Crystal  Symmetry  Theory  Result
Al₄Pt  No. 139  EAM (force field)  VRH shear modulus G 39.72 GPa; VRH-averaged elastic modulus E 105.7 GPa; elastic constant C11 179.4 GPa; elastic constant C12 75.95 GPa; elastic constant C13 80.04 GPa; elastic constant C33 119.6 GPa
Sc₃LuN₂O₃  No. 8  SevenNet-l3i5 (machine-learned potential)  VRH shear modulus G 64.46 GPa; VRH-averaged elastic modulus E 165.4 GPa; highest phonon frequency at q = 0 for the cell used in the calculation 730.0 cm⁻¹; mixing energy relative to Lu₄N₂O₃ and Sc₄N₂O₃ in the C2/m structure 8.015 meV per atom; ν_H 0.283; polycrystalline P-wave velocity 6.253 km s⁻¹
AuBa₂Sb  No. 123  PET-OMat-S (machine-learned potential)  VRH shear modulus G 14.00 GPa; VRH-averaged elastic modulus E 36.28 GPa; elastic constant C11 47.92 GPa; elastic constant C12 18.08 GPa; elastic constant C13 23.41 GPa; elastic constant C33 40.12 GPa
BeZn5S4Te2  P3m1  PET-MAD-S 1.6 (machine-learned potential)  VRH shear modulus G 33.26 GPa; VRH-averaged elastic modulus E 85.33 GPa; elastic constant C11 111.8 GPa; elastic constant C12 46.20 GPa; elastic constant C13 36.16 GPa; elastic constant C33 128.8 GPa
Ta₂AlLuO₈  No. 44  PET-OMat-S (machine-learned potential)  VRH shear modulus G 90.50 GPa; VRH-averaged elastic modulus E 235.5 GPa; ν_H 0.301; polycrystalline P-wave velocity 6.251 km s⁻¹; transverse wave speed c_T in a polycrystalline solid 3.334 km s⁻¹; elastic Debye temperature θ_D 487.6 K
AgAlTe2O8  C2/m  GGA-PBEsol  VRH shear modulus G 19.67 GPa; VRH-averaged elastic modulus E 49.68 GPa; ν_H 0.263; polycrystalline P-wave velocity 3.509 km s⁻¹; transverse wave speed c_T in a polycrystalline solid 1.990 km s⁻¹
W₂V₅Hf  No. 139  PET-MAD-S 1.6 (machine-learned potential)  VRH shear modulus G 45.70 GPa; VRH-averaged elastic modulus E 126.0 GPa; elastic constant C11 247.6 GPa; elastic constant C12 132.2 GPa; elastic constant C13 136.1 GPa; elastic constant C33 250.3 GPa
In2SnGeTe4  P2/m  MACE-MPA-0 (machine-learned potential)  VRH shear modulus G 17.59 GPa; VRH-averaged elastic modulus E 46.02 GPa; ν_H 0.308; polycrystalline P-wave velocity 3.162 km s⁻¹; transverse wave speed c_T in a polycrystalline solid 1.665 km s⁻¹; elastic Debye temperature θ_D 177.5 K
ordered Mg₀.₂₅Zn₀.₇₅Se₀.₅Te₀.₅  No. 156  SevenNet-0 (machine-learned potential)  VRH shear modulus G 16.40 GPa; VRH-averaged elastic modulus E 43.91 GPa; elastic constant C11 67.13 GPa; elastic constant C12 35.90 GPa; elastic constant C13 29.51 GPa; elastic constant C33 84.12 GPa
CuIrTa  No. 63  PET-OMAD-S (machine-learned potential)  VRH shear modulus G 92.66 GPa; VRH-averaged elastic modulus E 246.3 GPa; ν_H 0.329; polycrystalline P-wave velocity 4.732 km s⁻¹; transverse wave speed c_T in a polycrystalline solid 2.387 km s⁻¹; elastic Debye temperature θ_D 324.1 K
Pd₂NbZr₇  No. 38  PET-MAD-S 1.6 (machine-learned potential)  VRH shear modulus G 33.53 GPa; VRH-averaged elastic modulus E 89.83 GPa; highest phonon frequency at q = 0 for the cell used in the calculation 201.7 cm⁻¹; ν_H 0.340; polycrystalline P-wave velocity 4.263 km s⁻¹; transverse wave speed c_T in a polycrystalline solid 2.101 km s⁻¹
Hg₂C₂P₃N  No. 4  rVV10  VRH shear modulus G 4.07 GPa; VRH-averaged elastic modulus E 11.23 GPa; highest phonon frequency at q = 0 for the cell used in the calculation 2059 cm⁻¹; ν_H 0.380
PbPdF₆  No. 148  PET-MAD-S 1.6+D3(BJ) (machine-learned potential)  VRH shear modulus G 9.20 GPa; VRH-averaged elastic modulus E 24.89 GPa; elastic constant C11 43.32 GPa; elastic constant C12 21.50 GPa; elastic constant C13 20.76 GPa; elastic constant C33 40.21 GPa
ordered Na₃AlAs₀.₅P₁.₅  No. 8  PET-OMAD-S+D3(BJ) (machine-learned potential)  VRH shear modulus G 15.97 GPa; VRH-averaged elastic modulus E 39.98 GPa; highest phonon frequency at q = 0 for the cell used in the calculation 408.6 cm⁻¹; mixing energy relative to Na₃AlAs₂ and Na₃AlP₂ in the Ibam structure 0.500 meV per atom; ν_H 0.251; polycrystalline P-wave velocity 4.478 km s⁻¹
MgInBi  F-43m  WC  VRH shear modulus G 12.28 GPa; VRH-averaged elastic modulus E 33.42 GPa; elastic constant C11 66.75 GPa; elastic constant C12 26.86 GPa; elastic constant C44 8.78 GPa; ν_H 0.361
CaZrPt2  P4/mmm  GGA-PBEsol  VRH shear modulus G 39.33 GPa; VRH-averaged elastic modulus E 104.7 GPa; elastic constant C11 154.6 GPa; elastic constant C12 95.65 GPa; elastic constant C13 68.84 GPa; elastic constant C33 152.4 GPa
Ga₂Ti₃  No. 166  PET-OMat-S (machine-learned potential)  VRH shear modulus G 38.62 GPa; VRH-averaged elastic modulus E 104.2 GPa; elastic constant C11 191.6 GPa; elastic constant C12 95.59 GPa; elastic constant C13 65.02 GPa; elastic constant C33 197.1 GPa
RbBrF  I4/mmm  PET-MAD-S 1.6 (machine-learned potential)  VRH shear modulus G 9.45 GPa; VRH-averaged elastic modulus E 24.93 GPa; elastic constant C11 34.43 GPa; elastic constant C12 14.59 GPa; elastic constant C13 11.84 GPa; elastic constant C33 68.04 GPa
In₆N₃PAs₂  No. 157  PET-MAD-S 1.6 (machine-learned potential)  VRH shear modulus G 33.71 GPa; VRH-averaged elastic modulus E 89.19 GPa; elastic constant C11 131.0 GPa; elastic constant C12 60.08 GPa; elastic constant C13 52.60 GPa; elastic constant C33 165.2 GPa
Y4S5Te  C2/m  GGA-PBEsol  VRH shear modulus G 23.17 GPa; VRH-averaged elastic modulus E 57.65 GPa; ν_H 0.244; polycrystalline P-wave velocity 4.126 km s⁻¹; transverse wave speed c_T in a polycrystalline solid 2.400 km s⁻¹
NiTiSi  No. 129  MACE-MPA-0 (machine-learned potential)  VRH shear modulus G 73.47 GPa; VRH-averaged elastic modulus E 191.3 GPa; elastic constant C11 204.8 GPa; elastic constant C12 120.2 GPa; elastic constant C13 135.4 GPa; elastic constant C33 280.1 GPa
ordered MgSb₁.₂₅As₀.₇₅  No. 1  PET-OMat-S (machine-learned potential)  VRH shear modulus G 13.81 GPa; VRH-averaged elastic modulus E 36.55 GPa; highest phonon frequency at q = 0 for the cell used in the calculation 277.8 cm⁻¹; mixing energy relative to MgSb₂ and MgAs₂ in the Pna21 structure 6.900 meV per atom; ν_H 0.323; polycrystalline P-wave velocity 3.679 km s⁻¹
Al₄CuAg  No. 156  GGA-PBEsol  VRH shear modulus G 45.12 GPa; VRH-averaged elastic modulus E 117.5 GPa; elastic constant C11 153.0 GPa; elastic constant C12 76.72 GPa; elastic constant C13 66.60 GPa; elastic constant C33 164.3 GPa
Ag₅Cr  No. 65  PET-OMat-S (machine-learned potential)  VRH shear modulus G 26.20 GPa; VRH-averaged elastic modulus E 70.79 GPa; ν_H 0.351; polycrystalline P-wave velocity 3.503 km s⁻¹; transverse wave speed c_T in a polycrystalline solid 1.678 km s⁻¹; elastic Debye temperature θ_D 216.0 K
CoCu₂Br₄  No. 121  SevenNet-0 (machine-learned potential)  VRH shear modulus G 7.94 GPa; VRH-averaged elastic modulus E 21.26 GPa; elastic constant C11 26.31 GPa; elastic constant C12 17.45 GPa; elastic constant C13 20.38 GPa; elastic constant C33 31.14 GPa
Rh₆Lu₂YCa₃  No. 65  PET-OMAD-S (machine-learned potential)  VRH shear modulus G 36.19 GPa; VRH-averaged elastic modulus E 95.48 GPa; highest phonon frequency at q = 0 for the cell used in the calculation 236.1 cm⁻¹; mixing energy relative to CaYRh₂ and CaLuRh₂ in the P4/mmm structure 2.656 meV per atom; ν_H 0.319; polycrystalline P-wave velocity 3.975 km s⁻¹
SnLa₂CaO₆  No. 146  MACE-MPA-0 (machine-learned potential)  VRH shear modulus G 50.91 GPa; VRH-averaged elastic modulus E 130.2 GPa; elastic constant C11 199.6 GPa; elastic constant C12 95.20 GPa; elastic constant C13 55.25 GPa; elastic constant C33 118.3 GPa
ordered Cs₀.₅Rb₀.₅Br₀.₇₅I₀.₂₅  No. 65  GGA-PBEsol  VRH shear modulus G 5.77 GPa; VRH-averaged elastic modulus E 14.97 GPa; highest phonon frequency at q = 0 for the cell used in the calculation 91.40 cm⁻¹; mixing energy relative to Rb₄Br₃I and Cs₄Br₃I in the Cmmm structure 5.440 meV per atom; ν_H 0.298; polycrystalline P-wave velocity 2.342 km s⁻¹
AlInBSb₃  No. 8  PET-OMAD-S (machine-learned potential)  VRH shear modulus G 27.43 GPa; VRH-averaged elastic modulus E 71.08 GPa; ν_H 0.295; estimated Vickers hardness (empirical correlation) 4.142 GPa; polycrystalline P-wave velocity 4.166 km s⁻¹; transverse wave speed c_T in a polycrystalline solid 2.244 km s⁻¹
Li₃F₂Cl  No. 164  PET-MAD-S 1.6 (machine-learned potential)  VRH shear modulus G 26.51 GPa; VRH-averaged elastic modulus E 68.11 GPa; elastic constant C11 101.3 GPa; elastic constant C12 42.61 GPa; elastic constant C13 22.97 GPa; elastic constant C33 96.90 GPa
AuRb₂Cl  No. 63  PET-OMAD-S (machine-learned potential)  VRH shear modulus G 7.24 GPa; VRH-averaged elastic modulus E 18.60 GPa; ν_H 0.285; polycrystalline P-wave velocity 2.260 km s⁻¹; transverse wave speed c_T in a polycrystalline solid 1.239 km s⁻¹; elastic Debye temperature θ_D 125.1 K
Hg₂Cd₃MgSe₆  No. 156  PET-OMAD-S (machine-learned potential)  VRH shear modulus G 13.02 GPa; VRH-averaged elastic modulus E 35.92 GPa; elastic constant C11 68.16 GPa; elastic constant C12 44.45 GPa; elastic constant C13 36.12 GPa; elastic constant C33 77.64 GPa